First-principles data

optB88-vdW//r²SCAN+rVV10 predicts that the reaction [C4H9S]* + Ru(EtCp)2 → EtCp* + [C4H9S]Ru(EtCp) (Ru(EtCp)2 = bis(ethylcyclopentadienyl)ruthenium) at a full inhibitor layer of butanethiol (bound by BuSH → C4H9S* + ½ H2; 5.9 per nm²) on bare Cu(100) (1.01 nm² cell) (remark: not checked against measurements; a surface atom is drawn up, over an unknown barrier; an inhibitor lifts off the surface, over an unknown barrier; crowded by its periodic images; from a constrained structure, not a true saddle) has a surface reaction barrier starting from the adsorbed state of 4.55 eV.
optB88-vdW//r²SCAN+rVV10 predicts that the reaction RuCp2 → Ru(C5H5)* + C5H5* (RuCp2 = bis(cyclopentadienyl)ruthenium) on amorphous MoO₃ with 4.1 × 10¹⁴ OH/cm² (model of Mo native oxide) (1.46 nm² of surface per supercell) (remark: r2SCAN+rVV10 missed its lab check on barriers; a higher saddle may lie on the way; a lower path may exist; a structure isn't fully relaxed; an electron probably moves on adsorption; its electronic state is in doubt; one patch of a glass that a learned potential made; the adsorbed molecule is an ion; the path was followed in a higher electronic state; the saddle covers only part of the step) has a surface reaction barrier starting from the adsorbed state of 2.63 eV.
rev-vdW-DF2//r²SCAN+rVV10 gives the reaction MoH2(C5H5)* + H2 → MoH3(C5H5)* + H* (with that H on an atom that held the fragment) on methylated amorphous SiO2 (a model of SiOCH), with 2.8 Si-CH3 and 1.4 OH per nm², carrying the product of O-H* + MoCp2H2 → O-MoH2(C5H5)* + CpH (1.45 nm² of surface per supercell) (remark: not checked against measurements; one patch of a glass that a learned potential made; the slab may have a lower form) a surface reaction barrier starting from the adsorbed state of 1.49 eV, a transition-state energy referenced to the reactants at infinite separation of 1.26 eV and a reaction energy from the separated reactants to the adsorbed products of 1.20 eV.
optB88-vdW//r²SCAN+rVV10 gives the reaction Ru(PhEt)(Et-chd·H)* + H2 → Ru(Et-chd·H)(H2)* + PhEt (with further changes of bonds) on O-Ru(PhEt)(Et-chd·H)* on a-HfO₂ (6.7 OH per nm²), formed by reaction of Ru(PhEt)(Et-chd) with O-H* (1.19 nm² of surface per supercell) (remark: not checked against measurements; a lower path may exist; one patch of a glass that a learned potential made; the precursor's own reaction is doubtful; the saddle covers only part of the step) a surface reaction barrier starting from the adsorbed state of 1.22 eV and a transition-state energy referenced to the reactants at infinite separation of 1.03 eV.